Calculated properties

isolated neutral Ni–Pt atom pair, lowest electronic state found, the interaction energy over the bare nuclei's repulsion by scalar-relativistic r2SCAN (remark: not checked against measurements; lacks spin-orbit coupling, which matters here) → screening function (1.6 Å apart) 0.000262, screening function (1.8 Å apart) -4.78e-05, screening function (2 Å apart) -0.000182
isolated neutral He–N atom pair, lowest electronic state found, the interaction energy over the bare nuclei's repulsion by scalar-relativistic r2SCAN (remark: not checked against measurements) → screening function (2 Å apart) 0.00274, screening function (2.2 Å apart) 0.00144, screening function (2.4 Å apart) 0.000747, screening function (2.6 Å apart) 0.000389
isolated neutral Fe–Xe atom pair, lowest electronic state found, the interaction energy over the bare nuclei's repulsion by scalar-relativistic r2SCAN (remark: not checked against measurements) → screening function (0.3 Å apart) 0.129, screening function (0.35 Å apart) 0.102, screening function (0.4 Å apart) 0.0814, screening function (0.45 Å apart) 0.0656, screening function (0.5 Å apart) 0.0522, screening function (0.6 Å apart) 0.0337
isolated neutral Se–Os atom pair, lowest electronic state found, the interaction energy over the bare nuclei's repulsion by scalar-relativistic r2SCAN (remark: not checked against measurements) → screening function (0.8 Å apart) 0.0113, screening function (0.9 Å apart) 0.00782, screening function (1 Å apart) 0.00542
an isolated pair of neutral Zr and Pt atoms, lowest electronic state found, the interaction energy over the bare nuclei's repulsion by scalar-relativistic r2SCAN (remark: not checked against measurements; r2SCAN's free Zr atom has a configuration that isn't the lowest in CCSD(T); lacks spin-orbit coupling, which matters here) → screening function (1.1 Å apart) 0.00355, screening function (1.2 Å apart) 0.00236, screening function (1.3 Å apart) 0.00155, screening function (1.4 Å apart) 0.000975, screening function (1.5 Å apart) 0.000569, screening function (1.6 Å apart) 0.000286
isolated neutral N–Cl atom pair, lowest electronic state found, the interaction energy over the bare nuclei's repulsion by scalar-relativistic r2SCAN (remark: not checked against measurements) → screening function (0.35 Å apart) 0.168, screening function (0.4 Å apart) 0.137, screening function (0.45 Å apart) 0.114, screening function (0.5 Å apart) 0.0964, screening function (0.6 Å apart) 0.0718, screening function (0.7 Å apart) 0.0499
isolated neutral Cr–Co atom pair, lowest electronic state found, the interaction energy over the bare nuclei's repulsion by scalar-relativistic r2SCAN (remark: not checked against measurements; r2SCAN's free Co atom has a configuration that isn't the lowest in CCSD(T)) → screening function (0.8 Å apart) 0.0145, screening function (0.9 Å apart) 0.00948, screening function (1 Å apart) 0.00605, screening function (1.1 Å apart) 0.00374, screening function (1.2 Å apart) 0.00223, screening function (1.3 Å apart) 0.00131
isolated neutral Pd–Pb atom pair, lowest electronic state found, the interaction energy over the bare nuclei's repulsion by scalar-relativistic r2SCAN (remark: not checked against measurements) → screening function (0.4 Å apart) 0.0616, screening function (0.45 Å apart) 0.0484, screening function (0.5 Å apart) 0.0388, screening function (0.6 Å apart) 0.0260, screening function (0.7 Å apart) 0.0176, screening function (0.8 Å apart) 0.0119
isolated neutral Ga–Nb atom pair, lowest electronic state found, the interaction energy over the bare nuclei's repulsion by scalar-relativistic r2SCAN (remark: not checked against measurements) → screening function (0.7 Å apart) 0.0228, screening function (0.8 Å apart) 0.0154, screening function (0.9 Å apart) 0.0108, screening function (1 Å apart) 0.00768, screening function (1.1 Å apart) 0.00547, screening function (1.2 Å apart) 0.00387
an isolated pair of neutral Sb and Xe atoms, lowest electronic state found, the interaction energy over the bare nuclei's repulsion by scalar-relativistic r2SCAN (remark: not checked against measurements) → screening function (2.4 Å apart) 0.000167, screening function (2.6 Å apart) 0.000119, screening function (2.8 Å apart) 9.14e-05, screening function (3 Å apart) 5.47e-05, screening function (3.25 Å apart) 2.77e-05, screening function (3.5 Å apart) 1.31e-05
an isolated pair of neutral C and Lu atoms, lowest electronic state found, the interaction energy over the bare nuclei's repulsion by scalar-relativistic r2SCAN (remark: not checked against measurements) → screening function (0.5 Å apart) 0.0527, screening function (0.6 Å apart) 0.0352, screening function (0.7 Å apart) 0.0235, screening function (0.8 Å apart) 0.0154, screening function (0.9 Å apart) 0.00991, screening function (1 Å apart) 0.00629
isolated neutral Mg–P atom pair, lowest electronic state found, the interaction energy over the bare nuclei's repulsion by scalar-relativistic r2SCAN (remark: not checked against measurements) → screening function (1.5 Å apart) 0.00499, screening function (1.6 Å apart) 0.00349, screening function (1.8 Å apart) 0.00125, screening function (2 Å apart) 2.42e-05, screening function (2.2 Å apart) -0.000496